DFT results

[vdW-DF-cx] Hf2CN4 (P-3m1), [0001] axis strained uniaxially by +2%: computed band gap = 2.43 eV
[GGA-PBEsol] Na2LiP (P63/mmc): volume = 19.9 Å³/atom
[GGA-PBEsol] ZnTe (F-43m): computed smallest direct gap = 1.261 eV [experiment: band gap 2.25 eV (zinc blende)]
[r²SCAN] Mg2Ga (P63/mmc): formation energy = -0.04 eV/atom [experiment: Mg2Ga (P-62c): formation enthalpy -27.2 kJ/mol (derived from measured fusion and liquid mixing enthalpies, fusion and mixing calorimetry)]
[GGA-PBEsol] La2Ni3P4 (P-4m2): resistivity at 300 K = 39.8 μΩ cm
[PET-MAD-S 1.6 (machine-learned potential)] InGa5ScN7 (R3m): bulk modulus = 169 GPa
[r²SCAN] La2Zn2AsSbO2 (P4mm), biaxial ε∥ = +2.4%, (001) plane: lowest optical phonon at the zone centre (negative if imaginary) = 44.19 cm⁻¹
[GGA-PBEsol] Mo6N (P-31m): computed band gap = 0.00 eV
[DD-RSH-CAM] BAlAs2 (Pmm2), biaxial ε∥ = -3%, (001) plane: computed smallest direct gap = 0.880 eV
[r²SCAN] MgZnS2 (P3m1) (remark: without LO-TO splitting): highest zone-center phonon = 366 cm-1
[r²SCAN] Ga5Sb3N6As2 (P3m1), cell parameters taken from Ga5Al3N6As2 (remark: without LO-TO splitting): highest zone-center phonon = 820 cm-1
[HISS] TaWMo2S8 (P3m1), biaxial ε∥ = +1%, (0001) plane: density of states within about 0.4 eV of the Fermi level = 0.149 states/eV per atom
[PET-OMat-S (machine-learned potential)] NaInTe2 (I-42d): shear modulus (Hill average) = 6.55 GPa, Young's modulus (Hill average) = 17.78 GPa, elastic constant C11 = 30.69 GPa, elastic constant C12 = 17.18 GPa, elastic constant C13 = 17.87 GPa, elastic constant C33 = 21.62 GPa
[HSE06+D3(BJ)] SnSTe (P63mc), +2% uniaxial strain along [1-100], other dimensions held (remark: without LO-TO splitting): highest zone-center phonon = 294 cm-1
[GGA-PBEsol] Sr2LiSi (Amm2), cell parameters taken from Sr2CuSi: electron-phonon coupling constant λ = 0.486, electrons' mean free path at 300 K = 2.849 nm
[DFT-LDA] CaSc2Te3 (P-3m1): volume = 25.6 Å³/atom